Calculated properties

PBE+D3(BJ) predicts that WMoSSe3 (P3m1) (-2.25% biaxial strain in the (0001) plane, other dimensions held) has an electron band mass of 0.42 m0.
MACE-MPA-0 (machine-learned potential) predicts that TiSiC2 (P3m1) (under biaxial strain of +1.6% in the (11-20) plane) has a cell volume per atom of 11.9 A^3/atom.